When the reaction Al(acac)(CH3)2* → Al(CH3)2* + acac* on Ru(0001) (acac: acetylacetonate) is calculated with harmonic transition-state theory on optB88-vdW//rev-vdW-DF2 (remark: the same calculation in rev-vdW-DF2 missed its lab check on barriers; only an estimate, as no saddle converged; further bonds break past the saddle), the log10 of the backward rate constant in s⁻¹ (300 °C, per site at unit coverages) is 10.1 and the log10 of the reaction probability per collision from the gas (300 °C) is 0.0.

We ran harmonic transition-state theory on RPBE//rev-vdW-DF2 on the surface reaction Si2H6(ads) → 2 SiH3(ads) on Mo(110) with N(CH3)2 preadsorbed at a coverage of 4.5 nm⁻² (1.12 nm² cell) (remark: the layer rearranges into a higher form than its reference, and a lower one may exist; only an estimate, as no saddle converged) and found that its log10 of the backward rate constant in s⁻¹ (300 °C, per site at unit coverages) is -17.2.

We ran harmonic transition-state theory on RPBE//rev-vdW-DF2 on the reaction Mo((CH3)3CN)N* → MoN* + (CH3)3CN* on Mo/N-terminated β-Mo2N(001) and found that its log10 of the backward rate constant in s⁻¹ (300 °C, per site at unit coverages) is 7.7.

We ran harmonic transition-state theory on optB88-vdW//rev-vdW-DF2 on conversion of surface-bound cyclo[CH(O)CHCHCHCHCH] to cyclo[CCHCH(O)CHCHCH] by O adatoms, with OH* as co-product, on Rh(211) (remark: the same calculation in rev-vdW-DF2 missed its lab check on barriers) and found that its log10 of the backward rate constant in s⁻¹ (300 °C, per site at unit coverages) is 6.5.

When the step in which adsorbed MoO2Cl2 and adsorbed SiCl3 react to give adsorbed MoO2Cl and adsorbed SiCl4 on Si-terminated tetragonal MoSi2(112) is calculated with harmonic transition-state theory on optB88-vdW//rev-vdW-DF2 (remark: the same calculation in rev-vdW-DF2 missed its lab check on barriers; the surface itself rearranges; further bonds break past the saddle), the log10 of the backward rate constant in s⁻¹ (300 °C, per site at unit coverages) is 1.7.

We ran harmonic transition-state theory on RPBE//rev-vdW-DF2 on the reaction Al(CH3CH(CH2)CH3)(EtCp)* → Al(EtCp)* + CH3CH(CH2)CH3* on Al/Co-terminated CoAl(110) and found that its log10 of the backward rate constant in s⁻¹ (300 °C, per site at unit coverages) is -1.9.

When Ir(211): cyclo[CH2CH2CH2CH2CH2CH2CH2CH2]* → cyclo[CH2CH2CH2CH2CH2CH2CH2CH]* + H* is calculated with harmonic transition-state theory on RPBE//rev-vdW-DF2, the log10 of the backward rate constant in s⁻¹ (300 °C, per site at unit coverages) is 5.6 and the log10 of the reaction probability per collision from the gas (300 °C) is -9.4.

We ran harmonic transition-state theory on rev-vdW-DF2 on the step in which adsorbed WO2Cl2 and adsorbed SiI3 react to give adsorbed WO2Cl and adsorbed SiClI3 on Si-terminated tetragonal WSi2(112) (remark: this method missed its lab check on barriers; an adsorbate has partly split; only an estimate, as no saddle converged; further bonds break past the saddle) and found that its log10 of the backward rate constant in s⁻¹ (300 °C, per site at unit coverages) is 4.6.